Calculated properties

[MS2] ZrPtS2Se2 (Pm, No. 6) (remark: doubtful: it includes the strain energy of another functional's geometry): E_f = -0.90 eV/atom
[PET-MAD-S 1.6 (machine-learned potential)] Zr5AlSn3 (P63/mcm, No. 193): E_f = -0.67 eV/atom
[PET-MAD-S 1.6 (machine-learned potential)] Cd4Zn2Se3Te3 (Cm, No. 8): E_f = -0.67 eV/atom
[MS2] cubic spinel trigermanium tetranitride (remark: doubtful: it includes the strain energy of another functional's geometry): E_f = -0.04 eV/atom; vs measured: Ge3N4 (phase not stated): formation enthalpy = -15.1 kcal/mol (298 K)